Calculated properties

trivanadium tetrasulfide (C2/m) / r²SCAN (remark: not the ground state) / density of states within about 0.2 eV of the Fermi level: 0.285 states/eV per atom / spin polarisation near the Fermi level: 21.10 % / largest spin moment on one atom: 1.816 μB
MgScRhPd (F-43m), (110) surface plane, film 6.7 angstroms in thickness / r²SCAN+SOC / density of states within about 0.2 eV of the Fermi level: 0.470 states/eV per atom
Au2AgInSb (P3m1), (11-20) surface, 8.6 Å film / r²SCAN / density of states within about 0.2 eV of the Fermi level: 0.298 states/eV per atom
Ni6Zn2C (Fm-3m), (111) surface plane, film 4.2 angstroms in thickness / r²SCAN / density of states within about 0.2 eV of the Fermi level: 0.782 states/eV per atom